First-principles data

PBEsol on r²SCAN+rVV10 geometries gives a perovskite (SrTiO₃)_4 cell with La occupying 1 and Na occupying 1 of the Sr positions (most stable configuration found, fully relaxed, P1 symmetry, pseudocubic a ≤ b ≤ c) (remark: not checked against measurements; its symmetry isn't settled) an avg. La Born effective charge (BEC, aa component) of 4.20 e, an avg. La Born effective charge (BEC, bb component) of 4.07 e, an average Born effective charge of La along the c axis of 4.18 e, an avg. Ti Born effective charge (BEC, aa component) of 7.14 e, an avg. Ti Born effective charge (BEC, bb component) of 7.12 e and an average Born effective charge of Ti along the c axis of 6.99 e.